Simulation summary

At the r²SCAN+rVV10 level, C₁₅H₁₃NO (Cc, monoclinic) shows a quadrupole coupling size (N) of 3.58 MHz and a highest NQR line (N) of 2.94 MHz.
According to r²SCAN+rVV10, NbPtSe₄ (Cm, monoclinic) has a volume of 22.4 Å³/atom.
At the DFT-r2SCAN level, Cd₂LaPd (Cmcm, orthorhombic) (remark: metallic, and in good metals electrons carry most of the heat) shows a bulk over shear modulus of 2.70, a longitudinal sound speed of 3.66 km/s, a transverse sound speed of 1.82 km/s, a mean sound speed of 2.04 km/s, a Debye temperature of 213 K and a minimum lattice thermal conductivity of 0.50 W/(m K).
According to DFT-r2SCAN, C₃Hf₅In₂ (R3̄m, rhombohedral) has a resistivity times mean free path along worst axis of 135 ×10⁻¹⁶ Ω m².
At the DFT-HSE06 level, SrMgB12 (P4/mmm) shows a calculated band gap of 0.75 eV.
According to r²SCAN+rVV10 shifted to the HSE06 gap, CuAuBr4 (C2/c) has a refractive index at long wavelengths of 2.97, an electronic permittivity of 8.79, a refractive index at 589 nm of 1.63, a birefringence at long wavelengths of 0.985, a birefringence at 589 nm of 1.193 and an onset of direct absorption at 1 per μm of 0.98 eV.
According to r²SCAN+rVV10, Ag₃Cl₈Pb (Cm, monoclinic) has a magnetic moment of 0.18 μB/atom.
According to r²SCAN+rVV10, Ag₃CaCl₆ (P1̄, triclinic) has a distance to the next valence band of its spin of 0.00 eV.